Computed values

Calculations on a Ga atom (bonded to 4 O; 2.41 Å from the defect) at interstitial H (charge +1; as a hydroxyl; nearest metals Ga at 2.3 Å, Ga at 2.4 Å, Ga at 2.7 Å, Ga at 2.8 Å and In at 2.9 Å) in amorphous indium-gallium oxide (1:1 In:Ga) with DFT-r2SCAN (remark: not checked against measurements; a learned potential made the glass; without the cell's charged background, about 0.2 eV higher per unit of positive charge; with the core hole its sign may differ) yield an initial-state contribution to the Ga 1s binding energy shift from the average over Ga atoms in the defect-free film of 0.20 eV and an initial-state Ga 1s core-level shift (CLS) from the same atom's binding energy in the pristine structure of 0.62 eV. Calculations on a Ga atom (bonded to 5 O; 3.73 Å from the defect) at interstitial H (charge -1; as H on metal; nearest metals In at 1.7 Å, Ga at 1.8 Å, Ga at 2.5 Å, Zn at 3.1 Å and Ga at 3.4 Å) in In-Ga-Zn oxide (amorphous, 1:2:1 metal atomic ratio) with DFT-r2SCAN (remark: not checked against measurements; a learned potential made the glass; usually not the lowest form at this charge; includes a lasting rearrangement of the glass; without the cell's charged background, about 0.2 eV higher per unit of positive charge; with the core hole its sign may differ) yield an initial-state contribution to the Ga 1s binding energy shift from the average over Ga atoms in the defect-free film of -0.29 eV and an initial-state Ga 1s core-level shift (CLS) from the same atom's binding energy in the pristine structure of 0.08 eV. Calculations on a Ga atom (bonded to 4 O; to 5 O without the defect; 2.70 Å from the defect) at an O vacancy (charge +2; the missing O was bonded to 3 Ga; nearest metals Ga at 2.0 Å, Ga at 2.1 Å, Ga at 2.7 Å, Ga at 2.9 Å and Ga at 3.3 Å) in amorphous gallium-zinc oxide (5:1 Ga:Zn) with DFT-r2SCAN (remark: not checked against measurements; a learned potential made the glass; includes a lasting rearrangement of the glass; without the cell's charged background, about 0.2 eV higher per unit of positive charge; with the core hole its sign may differ) yield an initial-state contribution to the Ga 1s binding energy shift from the average over Ga atoms in the defect-free film of 0.19 eV and an initial-state Ga 1s core-level shift (CLS) from the same atom's binding energy in the pristine structure of 0.25 eV. Calculations on a Ga atom (bonded to 4 O; 3.20 Å from the defect) at an O vacancy (charge +2; the missing O was bonded to 2 Ga and 1 Zn; nearest metals Zn at 1.8 Å, Ga at 2.0 Å, Ga at 2.4 Å, Ga at 3.0 Å and Zn at 3.2 Å) in amorphous Ga-Zn oxide (Ga:Zn = 1:1) with DFT-r2SCAN (remark: not checked against measurements; a learned potential made the glass; without the cell's charged background, about 0.2 eV higher per unit of positive charge; with the core hole its sign may differ) yield an initial-state contribution to the Ga 1s binding energy shift from the average over Ga atoms in the defect-free film of 0.56 eV and an initial-state Ga 1s core-level shift (CLS) from the same atom's binding energy in the pristine structure of 0.27 eV.